Simulation summary

Formula & Symmetry & Functional & Result \\
\hline
ZnGa$_{2}$Te$_{3}$Se & P1 & r2SCAN+rVV10 & electron mass (at 11° from [11−1]) 0.17 m_e; electron mass (at 22° from [011]) 0.19 m_e; electron mass (at 24° from [1−11]) 0.42 m_e \\
PbNp2O8 & C2/m & r²SCAN & electron mass (at 5° from a) 19 m_e; electron mass (along b) 20 m_e \\
C$_{12}$H$_{18}$ & R-3 & r2SCAN+rVV10 & electron mass (in the ab plane) 3.2 m_e; electron mass (along c) 7.2 m_e \\
GaGeSe$_{3}$ & P-31m & r2SCAN+rVV10 & electron mass (in the ab plane) 0.10 m_e; electron mass (along c) 0.21 m_e \\
Ca4PbPo5 & I4/mmm & r2SCAN+rVV10 & electron mass (in the ab plane) 0.099 m_e \\
MgBe$_{2}$S$_{3}$ & Cc & r²SCAN & electron mass (along [101]) 0.35 m_e; electron mass (along b) 0.37 m_e; electron mass (at 2° from [10−1]) 0.57 m_e \\
KLaI$_{4}$ & P2/m & r2SCAN+rVV10 & electron mass (along b) 1.4 m_e; electron mass (at 5° from [101]) 2.6 m_e; electron mass (at 4° from [10−1]) 14 m_e \\
C$_{6}$H$_{14}$Ge$_{3}$N$_{2}$O$_{6}$ & P2$_{1}$2$_{1}$2 & r2SCAN+rVV10 & electron mass (along a) 0.57 m_e; electron mass (along b) 0.76 m_e; electron mass (along c) 28 m_e \\
AgVP2O7 & P21/c & r2SCAN+U & electron mass (at 18° from the normal to the bc plane) 18 m_e; electron mass (along b) 35 m_e \\
Na2SrPbF6 & R3 & r²SCAN & electron mass (in the ab plane) 1.2 m_e; electron mass (along c) 0.62 m_e \\
KTlI$_{2}$ & R-3m & r2SCAN+rVV10 & electron mass (in the ab plane) 0.34 m_e; electron mass (along c) 1.2 m_e \\
BaCu$_{2}$F$_{8}$ & P-1 & r²SCAN & electron mass (at 3° from c) 3.0 m_e; electron mass (at 5° from the normal to the bc plane) 6.3 m_e \\